Computed values

Al$_{3}$Sb$_{3}$Se$_{2}$Zn$_{2}$ in R3m
functional: a calculation of effective masses (r²SCAN on HSE06's structure, without spin-orbit coupling)
remark: or more
hole effective mass in the heaviest direction: 50 m_0